At the r2SCAN+rVV10//rev-vdW-DF2 level, CH₂NH₂* → CHNH₂* + H* on the N-terminated ε-TaN(101̄1) surface (remark: not checked against measurements) shows a Δ_rE for separately adsorbed species of -0.56 eV. At the RPBE//r2SCAN+rVV10 level, the ligand transfer F* + Hacac → acac* + HF, which hands acac to a top Si atom (originally bonded to 3 O and 1 F) on α-cristobalite SiO₂(101) slab with a surface concentration of 4.9 F atoms per nm² (surface area of 1.63 nm² per cell) (remark: not checked against measurements; the product has a lower form) shows a reaction energy ΔE = E(separated products) − E(separated reactants) of 1.32 eV and a desorption energy (E_des) of the gas-phase product of 0.25 eV. At the r2SCAN+rVV10//rev-vdW-DF2 level, the elementary step CH₂CH* + O* → C₂H₂* + OH* on Mo(321) (remark: not checked against measurements) shows a Δ_rE for separately adsorbed species of -0.17 eV. According to ωB97M-V//r2SCAN+rVV10, the ligand transfer F* + Si(CH3)4 → CH3* + SiF(CH3)3, which hands CH3 to a top Ga atom (originally bonded to 3 F and 2 O) on fluorinated β-phase Ga₂O₃(010) with 11.6 F per square nanometre (surface area of 1.37 nm² per cell) (remark: not checked against measurements; the product has a lower form; the surface is metastable, as it has a lower form) has a reaction energy ΔE = E(separated products) − E(separated reactants) of 0.05 eV and a desorption energy (E_des) of the gas-phase product of 1.57 eV. At the RPBE//rev-vdW-DF2 level, the reaction Al(hfac)(CH3)* → Al(hfac)* + CH3* on Rh(111) (hfac: hexafluoroacetylacetonate) (remark: this method puts whole depositions too far uphill) shows a Δ_rE for separately adsorbed species of 0.77 eV. At the RPBE//rev-vdW-DF2 level, CH₂C(CH)OH(ads) → CH₂C(CH)O(ads) + H(ads) on the Ru(101̄5) surface (remark: not checked against measurements) shows a Δ_rE for separately adsorbed species of -0.84 eV. At the r2SCAN+rVV10 level, the reaction O-H* + MoO2Cl2 → O-MoO2Cl* + HCl at a full inhibitor layer of 3-hexyne (bound by hexyne + H* → C6H11*; 2.7 per nm²), less one molecule per cell, on non-crystalline TiO₂ with 4.1 surface OH groups per square nanometer (A = 1.46 nm² per cell) (remark: not checked against measurements; one patch of a glass that a learned potential made) shows an energy change of reaction from isolated reactants to adsorbed products of -0.96 eV. At the rev-vdW-DF2 level, the reaction cyclo[C(CH3)(O)CHCHCHCH]* → (MeCp)* + O* on Ir(111) (remark: not checked against measurements) shows a Δ_rE for separately adsorbed species of -0.41 eV.